Computed values

At the HSE06 (partly with r2SCAN force constants) + T-matrix and Boltzmann transport level, Sc on C's site in C (Fd-3m) (charge +1, no free-carrier scattering, 1e20 defects/cm³) (remark: the same calculation in r2SCAN missed its lab check on dopants that give free carriers; rough, as its electronic state depends on the k-points) shows a phonon thermal conductivity at 300 K with mean free paths limited to 20 nm by boundary scattering of 59.4 W/m-K, a phonon thermal conductivity at 300 K with mean free paths limited to 100 nm by boundary scattering of 147 W/m-K and a phonon thermal conductivity at 300 K with mean free paths limited to 1000 nm by boundary scattering of 264 W/m-K.
At the PBEsol (partly with r2SCAN force constants) + T-matrix and Boltzmann transport level, a substitutional La impurity at the Zn site in GaInO4Zn (#160) (ordered host, defect charge +1, defect density 1E20/cm³, carrier scattering of phonons omitted, direction-averaged) (remark: the same calculation in r2SCAN missed its lab check on dopants that give free carriers; the defect's scattering is probably a little low; the real, disordered material conducts heat much less well) shows a phonon thermal conductivity at 300 K with mean free paths limited to 20 nm by boundary scattering of 4.52 W/m-K, a phonon thermal conductivity at 300 K with mean free paths limited to 100 nm by boundary scattering of 6.78 W/m-K and a phonon thermal conductivity at 300 K with mean free paths limited to 1000 nm by boundary scattering of 9.75 W/m-K.
At the r2SCAN + T-matrix and Boltzmann transport level, a substitutional Ge impurity at the Al site in B3 AlAs (charge state +1, free-carrier scattering neglected, defect concentration 1 × 10²⁰ cm⁻³) (remark: this method missed its lab check on dopants that give free carriers; the defect's scattering is probably a little low) shows a lattice thermal conductivity at 300 K with defect scattering from force-constant changes only of 81.3 W/m-K.
According to r2SCAN + T-matrix and Boltzmann transport, a substitutional H impurity at the C site in zincblende CSi (net charge +1, off-centre H in the optimised geometry, akin to an interstitial with an adjacent vacancy, scattering by mobile carriers omitted) (remark: this method missed its lab check on dopants that give free carriers; the defect's scattering is probably a little low; may not be converged in the phonon mesh) has a lattice thermal conductivity κL (300 K, 1e17 defects/cm³) of 502 W/m-K, a kL (300 K, defect conc. 1e18 cm⁻³) of 482 W/m-K, a κ_lat(300 K) at a defect concentration of 1×10¹⁹ cm⁻³ of 373 W/m-K and a kph (300 K, defect conc. 1e20 cm⁻³) of 186 W/m-K.
At the HSE06 (partly with r2SCAN force constants) + T-matrix and Boltzmann transport level, substitutional Ir in diamond cubic Si (#227) (neutral charge state with 1 unpaired electron) (remark: the same calculation in r2SCAN missed its lab check; leaves out scattering by the defect's spin or reorientation; rough, as it's largely extrapolated to long waves; rough, as its electronic state depends on the k-points) shows a κph (T = 300 K, n_def = 1 × 10²¹ cm⁻³) of 11.5 W/m-K.
According to r2SCAN + T-matrix and Boltzmann transport, a substitutional C impurity at the O site in alpha-Al2O3 (#167) (q = +4, C relaxed into a vacancy–C_i-like complex, phonon–electron scattering omitted, n_def = 1 × 10^20 cm^-3, directional avg.) (remark: this method missed its lab check on dopants that give free carriers; the defect's scattering is probably a little low) has a phonon thermal conductivity at 300 K with mean free paths limited to 20 nm by boundary scattering of 9.27 W/m-K, a phonon thermal conductivity at 300 K with mean free paths limited to 100 nm by boundary scattering of 14.0 W/m-K and a phonon thermal conductivity at 300 K with mean free paths limited to 1000 nm by boundary scattering of 20.7 W/m-K.
According to r2SCAN + T-matrix and Boltzmann transport, a substitutional Mo impurity at the Ga site in zincblende AsGa (-1 charge state, excluding phonon scattering by free carriers) (remark: this method missed its lab check on dopants that give free carriers; the defect's scattering is probably a little low; the change in the bonds probably reaches beyond the atoms calculated) has a lattice thermal conductivity κL (300 K, 1e17 defects/cm³) of 42.6 W/m-K, a kL (300 K, defect conc. 1e18 cm⁻³) of 42.5 W/m-K, a κ_lat(300 K) at a defect concentration of 1×10¹⁹ cm⁻³ of 41.7 W/m-K, a kph (300 K, defect conc. 1e20 cm⁻³) of 35.7 W/m-K and a κph (T = 300 K, n_def = 1 × 10²¹ cm⁻³) of 19.8 W/m-K.
According to PBEsol (partly with r2SCAN force constants) + T-matrix and Boltzmann transport, a substitutional Sn impurity at the Zn site in wurtzite OZn (#186) (defects of charge +2 at 1×10²⁰ cm⁻³, no scattering by free electrons or holes, mean over crystal directions) (remark: the same calculation in r2SCAN missed its lab check on dopants that give free carriers; the defect's scattering is probably a little low; the change in the bonds probably reaches beyond the atoms calculated) has a phonon thermal conductivity at 300 K with mean free paths limited to 20 nm by boundary scattering of 8.62 W/m-K, a phonon thermal conductivity at 300 K with mean free paths limited to 100 nm by boundary scattering of 15.4 W/m-K and a phonon thermal conductivity at 300 K with mean free paths limited to 1000 nm by boundary scattering of 23.8 W/m-K.
At the PBEsol (partly with r2SCAN force constants) + T-matrix and Boltzmann transport level, Sb on Si's site in β-Si3N4 (P63/m) (charge -1, Sb relaxed off the site, like an interstitial beside a vacancy, no free-carrier scattering, averaged over directions) (remark: the same calculation in r2SCAN missed its lab check on dopants that give free carriers; the defect's scattering is probably a little low; this method makes the pure crystal's conductivity far too high) shows a lattice thermal conductivity κL (300 K, 1e17 defects/cm³) of 162 W/m-K, a kL (300 K, defect conc. 1e18 cm⁻³) of 156 W/m-K, a κ_lat(300 K) at a defect concentration of 1×10¹⁹ cm⁻³ of 123 W/m-K and a kph (300 K, defect conc. 1e20 cm⁻³) of 54.1 W/m-K.
According to PBEsol (partly with r2SCAN force constants) + T-matrix and Boltzmann transport, a substitutional Zn impurity at the Ga site in α-Ga2O3 (defects of charge -1 at 1×10²⁰ cm⁻³, no scattering by free electrons or holes, mean over crystal directions) (remark: the same calculation in r2SCAN missed its lab check on dopants that give free carriers) has a lattice thermal conductivity κL at 300 K in the mass-only approximation for defect scattering of 15.2 W/m-K.
According to PBEsol (partly with r2SCAN force constants) + T-matrix and Boltzmann transport, S on P's site in zinc-blende AlP (F-43m) (charge +1, no free-carrier scattering, 1e20 defects/cm³) (remark: the same calculation in r2SCAN missed its lab check on dopants that give free carriers) has a lattice thermal conductivity κL at 300 K in the mass-only approximation for defect scattering of 82.6 W/m-K.
At the HSE06 (partly with r2SCAN force constants) + T-matrix and Boltzmann transport level, a substitutional Cr impurity at the Mg site in MgO (#225) (net charge: +1, unpaired electrons: 3, free-carrier scattering omitted) (remark: the same calculation in r2SCAN missed its lab check on dopants that give free carriers; the defect's scattering is probably a little low; leaves out scattering by the defect's spin or reorientation) shows a lattice thermal conductivity κL (300 K, 1e17 defects/cm³) of 54.9 W/m-K, a kL (300 K, defect conc. 1e18 cm⁻³) of 54.8 W/m-K, a κ_lat(300 K) at a defect concentration of 1×10¹⁹ cm⁻³ of 54.3 W/m-K, a kph (300 K, defect conc. 1e20 cm⁻³) of 49.8 W/m-K and a κph (T = 300 K, n_def = 1 × 10²¹ cm⁻³) of 33.3 W/m-K.
At the HSE06 (partly with r2SCAN force constants) + T-matrix and Boltzmann transport level, a substitutional Cl impurity at the N site in wurtzite AlN (#186) (defects of charge +2 at 1×10²⁰ cm⁻³, no scattering by free electrons or holes, mean over crystal directions) (remark: the same calculation in r2SCAN missed its lab check on dopants that give free carriers; the defect's scattering is probably a little low) shows a lattice thermal conductivity at 300 K with defect scattering from force-constant changes only of 192 W/m-K.
At the PBEsol (partly with r2SCAN force constants) + T-matrix and Boltzmann transport level, substitutional S in diamond-cubic Ge (#227) (zero net charge) (remark: the same calculation in r2SCAN missed its lab check; rough, as its electronic state depends on the k-points; the host's gap nearly or wholly closes in this functional; the force constants are rough) shows a lattice thermal conductivity κL (300 K, 1e17 defects/cm³) of 49.9 W/m-K, a kL (300 K, defect conc. 1e18 cm⁻³) of 49.4 W/m-K, a κ_lat(300 K) at a defect concentration of 1×10¹⁹ cm⁻³ of 45.4 W/m-K, a kph (300 K, defect conc. 1e20 cm⁻³) of 30.2 W/m-K and a κph (T = 300 K, n_def = 1 × 10²¹ cm⁻³) of 11.8 W/m-K.
At the HSE06 (partly with r2SCAN force constants) + T-matrix and Boltzmann transport level, a substitutional In impurity at the Be site in wurtzite BeO (#186) (direction-averaged, defect charge -1, carrier-phonon scattering not included) (remark: the same calculation in r2SCAN missed its lab check on dopants that give free carriers; the defect's scattering is probably a little low; from a small supercell, whose images affect the defect strongly) shows a lattice thermal conductivity κL (300 K, 1e17 defects/cm³) of 381 W/m-K, a kL (300 K, defect conc. 1e18 cm⁻³) of 366 W/m-K, a κ_lat(300 K) at a defect concentration of 1×10¹⁹ cm⁻³ of 285 W/m-K, a kph (300 K, defect conc. 1e20 cm⁻³) of 107 W/m-K and a κph (T = 300 K, n_def = 1 × 10²¹ cm⁻³) of 23.6 W/m-K.
According to HSE06 (partly with r2SCAN force constants) + T-matrix and Boltzmann transport, Er on Ga's site in wurtzite GaN (P63mc) (neutral, 1e20 defects/cm³, averaged over directions) (remark: the same calculation in r2SCAN missed its lab check; from a small supercell, whose images affect the defect strongly) has a phonon thermal conductivity at 300 K with mean free paths limited to 20 nm by boundary scattering of 17.0 W/m-K, a phonon thermal conductivity at 300 K with mean free paths limited to 100 nm by boundary scattering of 36.3 W/m-K and a phonon thermal conductivity at 300 K with mean free paths limited to 1000 nm by boundary scattering of 60.5 W/m-K.